{"compound": "interstitial O in a stack of monoclinic HfO2(001) between TaN(001) electrodes", "system": "3.4 Å inside the electrode from interface 1, 7.5×10¹³ per cm²", "method": "hybrid DFT (HSE06)", "remark": "one site in one model; unstable Bader basins", "Bader charge on O [e]": -1.32}
{"compound": "ion-pair production in the gas phase (e + Rh(O)H → RhO⁺ + H⁻ + e)", "method": "B2GP-PLYP-D3(BJ)//ωB97X-D3(BJ)", "remark": "not checked against measurements", "thermochemical threshold E_th(0 K) [eV]": 10.65}
{"compound": "cubic Y2O3", "space_group": "No. 206", "system": "N replacing O complexed with an Y vacancy defect (NO–VY), lowest-energy configuration for each charge state", "method": "DFT (r2SCAN)", "remark": "not checked against measurements", "charge-state +2 relaxation volume, Fermi level pinned to the valence band edge [Å3]": 3.2, "relaxation volume ΔV_rel of the +2 charge state, Fermi energy at the conduction band edge [Å3]": 11.9, "lower bound over defect orientations of the formation energy change per unit tensile biaxial strain in the (001) plane, charge +2, Fermi level at VBM [meV/%]": -40, "maximum dE_f/dε over defect orientations for biaxial tensile strain in the (001) plane, q = +2, E_F at the VBM [meV/%]": -15, "minimum ∂E_form/∂ε over orientations, uniaxial tension along [110] with lateral relaxation, charge state +2, Fermi level at E_v [meV/%]": -44, "maximum strain derivative of the defect formation energy over orientations, uniaxial tension along [110], charge state +2, Fermi level at the VBM [meV/%]": 32}
{"compound": "reaction of water with GeH(GeH3)F-H (a cluster model for germanium) that breaks the Ge-H bond in aqueous solution", "system": "associative mechanism, in pure water, 3 extra water molecules treated explicitly", "method": "ωB97M-V/SMD//B3LYP-D4", "remark": "this method missed its lab check", "electronic energy of the reactant complex relative to the isolated reactants [kJ/mol]": -25.2, "electronic energy of the adduct intermediate relative to the separated reactants [kJ/mol]": -28.5, "electronic energy of the second transition state relative to the separated reactants (Ge-H breaks and 4 H transfers) [kJ/mol]": 101.1, "E_elec(PC) rel. to isolated reactants [kJ/mol]": -22.8}
{"compound": "InGaZnO4 in a low-density amorphous state at 5.53 g/cm³", "system": "O atom (neighbours In at 2.07 Å (which has 4 O), Zn at 2.12 Å (4 O), In at 2.14 Å (5 O), In at 2.18 Å (5 O); 2.53 Å from the defect) at an O vacancy holding one H (charge +1; as H on metal; the missing O was bonded to 1 In, 1 Ga and 1 Zn; nearest metals Ga at 1.7 Å, Zn at 2.0 Å, In at 2.3 Å, Ga at 2.8 Å and Ga at 3.3 Å)", "method": "DFT (r2SCAN)", "remark": "not checked against measurements; a learned potential made the glass; includes a lasting rearrangement of the glass; without the cell's charged background, about 0.2 eV higher per unit of positive charge; with the core hole its sign may differ", "initial-state O 1s core-level binding energy shift relative to the O average in the defect-free film [eV]": 0.68, "initial-state contribution to the O 1s binding energy shift, referenced to the same atom with no defect present [eV]": 0.63}
{"compound": "amorphous In-Ga-Zn oxide (In:Ga:Zn = 1:1:2)", "system": "Zn atom (bonded to 4 O; 3.62 Å from the defect) at an O vacancy holding one H (charge +1; as H on metal; the missing O was bonded to 2 Ga and 1 Zn; nearest metals Ga at 1.8 Å, Ga at 2.1 Å, Ga at 3.2 Å, Zn at 3.4 Å and Zn at 3.4 Å)", "method": "DFT (r2SCAN)", "remark": "such values missed their lab check; a learned potential made the glass; includes a lasting rearrangement of the glass", "⁶⁷Zn quadrupolar coupling constant C_Q [MHz]": -15.2, "η_Q": 0.33}
{"compound": "a Ga vacancy with added H near the interface of amorphous Al2O3 on amorphous InGa3Zn2O8", "system": "2.2 Å into the amorphous InGa3Zn2O8 from interface 1", "method": "hybrid DFT (HSE06)", "remark": "one site in one model; a metastable level; the glass itself may hold the carrier; the defect moves or rebonds away from this site; includes a wider rearrangement of the stack; this method missed its lab check", "E(0/-1) − E_V, with E_V of amorphous InGa3Zn2O8 [eV]": 2.07}
{"compound": "outward hopping of H at the Si termination of NiSi2(111)", "system": "H_sub → H_ads between lowest-energy sites, starting depth ≤ 2.58 Å, weakest-bound of 5 adatoms per cell (9.8 nm⁻²), the rest coadsorbed", "method": "BEEF-vdW on rescaled rev-vdW-DF2 geometries", "remark": "not checked against measurements", "E_a (overall, without ZPE) [eV]": 0.32}
{"compound": "clean Ge(100)-p(2×2) surface with asymmetric dimers", "system": "C atom (in C2H6Al; bonded to 3 H and Al; one of 2 alike) of reacted AlMe3 (split into C2H6Al (on Ge) and CH3 (on Ge)), at a coverage of 0.78/nm²", "method": "r²SCAN ΔSCF on r²SCAN+rVV10 geometries", "remark": "its lab check passed, but had no case like this; other products may be lower", "binding energy E_b of the carbon 1s level with respect to the vacuum level of the surface without adsorbates (calibrated to one measured line) [eV]": 288.44}
{"compound": "an O dangling bond (backed by one Al) near the interface of amorphous Al2O3 on monolayer MoS2", "system": "0.3 Å into the amorphous Al2O3 from interface 2", "method": "HSE06+D3(BJ)", "remark": "one site in one model; a metastable level; a nearby site is lower; a lower state of another sort isn't counted; includes a wider rearrangement of the stack; the carrier is trapped on other atoms nearby; this method missed its lab check", "thermodynamic charge transition level ε(0/-1) relative to the valence band maximum of monolayer MoS2 [eV]": 1.33}
{"compound": "monoclinic HfO2", "system": "C replacing O complexed with N replacing O (CO–NO), charge +2, at a 3-fold site of O, C1 symmetry, atom: the defect's C, with 1 N and 2 Hf as neighbours", "method": "DFT (r2SCAN)", "ω_E (stiffest axis, all other atoms clamped) [cm-1]": 1284, "ν̃_E (intermediate-stiffness axis, all other atoms fixed) [cm-1]": 526, "single-atom vibrational frequency in the softest direction with all other atoms frozen [cm-1]": 369}
{"compound": "pair of neutral Zr and Ru atoms in vacuum", "system": "head-on impact, CM-frame energies, lowest electronic state obtained", "method": "scalar-relativistic ωB97M-V", "remark": "not checked against measurements", "minimum internuclear distance at a collision energy of 1000 eV [Å]": 0.670, "minimum internuclear distance at a collision energy of 3000 eV [Å]": 0.4752}
{"compound": "MoSi2", "space_group": "No. 139", "system": "C11b structure, uniaxial tension along [101], all other stress components relaxed", "method": "DFT (r2SCAN)", "true axial stress σ_t under 1% tensile strain [GPa]": 4.86, "true axial stress σ_t under 2.5% tensile strain [GPa]": 11.6, "true axial stress σ_t under 5% tensile strain [GPa]": 21.1, "true axial stress σ_t under 7.5% tensile strain [GPa]": 28.2, "true axial stress σ_t under 10% tensile strain [GPa]": 33.3}
{"compound": "CF2 at the mono-H-terminated Si(111) surface, one H per topmost Si", "system": "non-dissociative adsorption, θ = 0.87 nm⁻²", "method": "r²SCAN+rVV10", "remark": "at best metastable, as a reacted form is lower in r2SCAN+rVV10", "Bader charge on the adsorbate (net, positive for electron loss) [e]": -0.02, "adsorption-induced vacuum level shift [eV]": -0.11}
{"compound": "gaseous NbO(OH)2", "system": "name: dihydroxooxoniobium", "method": "PBE0-D3(BJ)//ωB97X-D3(BJ)", "remark": "not checked against measurements", "vertical ionization energy [eV]": 7.99, "adiabatic ionization energy (AIE) [eV]": 7.62, "EA_vert [eV]": 0.68, "adiabatic electron affinity E_ea [eV]": 0.83, "vertical detachment energy of the anion [eV]": 0.92}
{"compound": "β-Si3N4(0001) bearing 6.0 NH2 groups and 6.0 NH groups per nm²", "system": "reaction Hf-N-H* + TaCl5 → Hf-N-TaCl4* + HCl (next cycle's ligand exchange; following N-H* + HfCl4 → N-HfCl3* + HCl and then N-HfCl3* + NH3 → N-HfCl2(NH2)* + HCl and then N-HfCl2(NH2)* + NH3 → N-HfCl(NH2)2* + HCl and then N-HfCl(NH2)2* + NH3 → N-Hf(NH2)3* + HCl; the grafted Hf is bonded to one N and two NH2 of the surface), slab model with a 1.50 nm² lateral cell", "method": "RPBE//r²SCAN+rVV10", "remark": "not checked against measurements", "energy change on going from the separated reactants to the separated products [eV]": -0.17, "E_rxn at the most stable site found (separated products vs. separated reactants) [eV]": -0.34, "E_rxn with the gaseous product still adsorbed, relative to the separated reactants [eV]": -1.29, "energy needed to release the adsorbed product into the gas phase [eV]": 1.12}
{"compound": "gaseous ReO2(NH2)", "system": "name: amidodioxorhenium", "method": "binary-encounter-Bethe (BEB) theory on Hartree-Fock orbitals with an ωB97M-V threshold", "remark": "not checked against measurements; Hartree-Fock's electronic state may differ from DFT's", "total electron ionization (EI) cross-section maximum [Å²]": 9.25, "electron impact energy at maximum σ_ion [eV]": 88}
{"compound": "β-SiC", "system": "Zn interstitial defect (Zn_i)", "method": "DFT (r2SCAN)", "Bader charge on Zn for defect charge state q = +2 [e]": 0.86}
{"compound": "bare (100) face of Si0.5Ge0.5 reconstructed into a p(2×2) pattern of tilted dimers", "system": "recoil ejection of Ge from the surface, kick 25° from the outward normal at a random open azimuth to the Ge atom, which has 2 Ge-Ge and 1 Ge-Si bonds to the surface and is outermost, 1.22 nm² cell at 0 K", "method": "HSE06 on r²SCAN geometries", "remark": "not checked against measurements", "energy to remove a neutral Ge atom to infinity without relaxation [eV]": 5.56}
{"compound": "the reaction CH2C(O)CHCCHC* + O* → CHC(O)CHCCHC* + OH* on Ru(0001)", "method": "optB88-vdW//rev-vdW-DF2", "remark": "not checked against measurements", "energy of reaction with all species adsorbed separately [eV]": 1.05}
{"compound": "Mo5Si3", "space_group": "I4/mcm", "system": "Mo vacancy", "method": "RPBE + transition-state theory with r²SCAN vibrations", "remark": "the same calculation in r2SCAN missed its lab check on diffusion in compounds; a lower path may exist", "log10 of the defect diffusivity in the basal plane in cm²/s at 300 °C": -36.9}
{"compound": "HfZrO4", "space_group": "No. 4", "system": "Si interstitial defect (Si_i), ordered alloy, at the chemical-potential limit that minimizes the defect formation energy, μ_Si = -0.02 eV referenced to the element", "method": "r²SCAN with HSE06 band edges", "remark": "a lower state may be missing; not checked against measurements", "energy of formation for net charge -3 with the electron chemical potential at the VBM [eV]": 21.09}
{"compound": "Ni at the coincidence interface of Cu(111) with N-terminated TiN(111)", "system": "substituting for Cu 0.8 Å from the interface plane, one solute atom per 0.66 nm², matched at 4:3 surface cells, rotated by 30°, TiN strained by -2.4% and -2.4%", "method": "DFT (r2SCAN)", "remark": "not checked against measurements; an idealized interface, with no sites tried inside the TiN", "segregation energy relative to a substitutional site in bulk Cu (negative = favorable segregation) [eV]": -0.07}
{"compound": "CH3CCHC(CH2)O(ads) on NiSi(111) with Ni/Si termination", "method": "rev-vdW-DF2", "Bader charge on the adsorbate (net) [e]": -2.10, "work-function difference between the surface with and without the adsorbate, one adsorbate per 1.16 nm² [eV]": -0.48, "highest harmonic wavenumber of the adsorbate [cm-1]": 3059}
{"compound": "tetragonal (P42/nmc) HfO2 with Ca on 6.25% of the cation sites and compensating vacancies on 3.12% of the O sites", "system": "stress-free, one quasi-random Hf30Ca2O62 cell", "method": "DFT (r2SCAN)", "remark": "the same calculation in r2SCAN+rVV10 missed its lab check; the tetragonal cell is distorted, and is tetragonal only on average", "direction-averaged clamped-strain static permittivity": 29.8, "smallest principal component of the clamped static dielectric tensor": 27.1, "intermediate principal clamped static permittivity ε^S": 27.7, "highest principal static relative permittivity at constant strain": 34.6}
{"compound": "the reaction WCl6* → WCl5* + Cl* on W(110)", "method": "RPBE//rev-vdW-DF2", "remark": "it probably has a faster way to split; the top lies below the separated reactants or products", "intrinsic activation energy of the surface step, from the adsorbed reactant [eV]": -0.03, "transition-state level on the energy profile, with the gas-phase reactant as zero [eV]": -1.67}
{"compound": "C2H4 over hydroxylated h-La2O3(0001) (hexagonal, 10.0 OH per nm²)", "system": "non-dissociative adsorption, θ = 0.83 nm⁻²", "method": "rev-vdW-DF2//r²SCAN+rVV10", "remark": "not checked against measurements; one of several forms of this termination; the surface is metastable, as it has a lower form", "adsorbate binding energy E_b (more negative = stronger binding) [eV]": -0.27}
{"compound": "adsorbed SiCl2 on the NH-terminated TiN(111) surface, with NH groups occupying all of the next N positions", "system": "non-dissociative adsorption, θ = 1.08 nm⁻²", "method": "vdW-DF2", "remark": "not checked against measurements; an idealized termination", "adsorbate binding energy E_b (more negative = stronger binding) [eV]": -0.93}
{"compound": "regular Si-O bond near the a-La2O3/a-SiO2 interface", "system": "2.7 Å into the amorphous SiO2 from interface 1, total charge 0, reaction: Si-O + a free H atom → Si• + H-O", "method": "HISS", "remark": "one path at one site in one model; an end point may not be fully relaxed; may include a change elsewhere in the stack; not checked against measurements", "energy of the initial state relative to the neutral site alone and a free H atom [eV]": 0.27}
{"compound": "alpha-PdBi2", "space_group": "No. 12", "system": "r²SCAN geometry, b < c < a setting", "method": "DFT-PBEsol", "v_F (Fermi-surface average) [×10⁵ m/s]": 7.77}
{"compound": "O-covered Ir(111) (0.25 ML, fcc sites, 2×2)", "system": "surface O atom (bonded to 3 Ir, and to Ga of the adsorbate; level with the adsorbate-free surface's top heavy atom) beside intact adsorbed GaEt3, at a coverage of 0.98/nm²", "method": "r²SCAN+rVV10", "remark": "at best metastable, as a reacted form is lower", "bond distance R(O–Ir) [Å]": 2.07, "r(O_surf–Ga_ads) [Å]": 2.05}
{"compound": "splitting of chemisorbed CH3CH2CH3 into adsorbed CH3CH2CH2 and a hydrogen adatom on Si-terminated C54-type TiSi2(111)", "method": "harmonic transition-state theory on optB88-vdW//rev-vdW-DF2", "remark": "the same calculation in rev-vdW-DF2 missed its lab check on barriers", "log10 of the rate constant of the forward reaction in s⁻¹ at 200 °C": -3.1, "log10 of the rate constant of the forward reaction in s⁻¹ at 300 °C": -0.5, "log10 of the rate constant of the forward reaction in s⁻¹ at 400 °C": 1.3, "log10 of the backward rate constant in site⁻¹ s⁻¹ at 300 °C and unit coverages": 1.8, "base-10 logarithm of the reactive sticking coefficient at 300 °C": -12.5}